Calculated properties

amorphous SiO2 with 4.1 OH per nm², reaction PhCOOH → C7H5O2* + H* (by O-H scission, opening one of the surface's Si-O bonds; PhCOOH = benzoic acid), 1.45 nm² cell
functional: rev-vdW-DF2//r²SCAN+rVV10
remark: r2SCAN+rVV10 missed its lab check on barriers; one patch of a glass that a learned potential made; the slab has a lower form
energy barrier with respect to the adsorbed state: 1.21 eV
ΔE‡ relative to the separated reactants: -0.15 eV